Crystal & Space group & Case & Theory & Remark & Result \\
\hline
monoclinic HfO$_2$ & - & Nb–Sr complex (Nb$_{\mathrm{Hf}}$–Sr$_{\mathrm{Hf}}$), charge -2, spin 1/2, about C1 symmetry, nucleus: Hf with 7 O at 2.07 to 2.26 Å, 3.43 Å from the atom with the most spin & r²SCAN on HSE06 geometries & - & site spin magnetisation (Voronoi-cell integration) 0.007 electrons \\
4H-SiC & P6$_3$mc & Mg–Sc complex (Mg$_{\mathrm{Si}}$–Sc$_{\mathrm{Si}}$), 4H polytype, charge -1, spin 1, on the hexagonal site of Si and the quasi-cubic site of Si, about C1 symmetry, nucleus: Sc with 4 C at 2.10 to 2.18 Å, part of the defect, 2.1 Å from the atom with the most spin & DFT-HSE06 & the ground state is unsure & site spin magnetisation (Voronoi-cell integration) 0.083 electrons; PAW-sphere s spin population of the atom 0.004 electrons; p-orbital spin population in the atom's PAW sphere 0.026 electrons; atomic d spin population ρ$_d$ (PAW sphere) 0.082 electrons \\